Computed values

- product complex of the gas-phase ligand exchange Mo(CH2CHCH2)Cp(CO)2 + SiH2Cl2 → MoHCp(CO)2 + SiHCl2CH2CHCH2, total electron spin 0: ωB97X-D3(BJ) C–H Mayer bond order (shorter extra bond linking the reactants) 0.13, carbon–hydrogen interatomic distance (longer additional reactant–reactant bond) 1.93 Å, C-H Mayer bond index for the longer of the additional bonds between the reactant fragments 0.13, sum of Hirshfeld atomic charges Σq over the fragment from reactant 1 0.17 e